DFT results

formula; system; method; remark; E − E(bulk P42/mnm rutile + free H2O) at 0 K [meV per cation]; energy of the parent bulk crystal relative to bulk rutile (P42/mnm) [meV per cation]
Pbcn TiO2 (110) slab model (α-PbO2 prototype, 4 cation layers, no substrate); indices for (a, b, c) = (4.5, 5.5, 4.9) Å, 3 H2O(ads) per 35 Å² on each side; r2SCAN on r2SCAN+rVV10 geometries; "not checked against measurements; these methods wrongly put other TiO2 phases below rutile"; -120.8; -19.5